Zr2Ta2SiGe (Imma, #74)
functional: HSE06
formation energy per atom: -0.78 eV atom⁻¹

MgIn2Te4 (magnesium indium telluride) (P-42m, #111)
functional: PBEsol
formation energy per atom: -0.43 eV atom⁻¹

MgTa2Zr (P4mm)
functional: PET-MAD-S 1.6 (machine-learned potential)
formation energy per atom: 0.18 eV atom⁻¹

Ta2Mo2C3 (R3m, #160)
functional: optPBE-vdW
formation energy per atom: -0.33 eV atom⁻¹

NbPdGe (I4mm, #107)
functional: SevenNet-l3i5 (machine-learned potential)
remark: doubtful: it relaxed to a cell whose proportions differ from the given one's by over 8%
formation energy per atom: -0.34 eV atom⁻¹

ScGaN2 (P4/nmm, #129)
functional: PBEsol
formation energy per atom: -1.09 eV atom⁻¹

CaZnGe (P4/nmm, #129)
functional: HSE06
remark: doubtful: it includes the strain energy of another functional's geometry
formation energy per atom: -0.52 eV atom⁻¹

YSc4InN6 (Pmmm, #47)
functional: r²SCAN
formation energy per atom: -1.73 eV atom⁻¹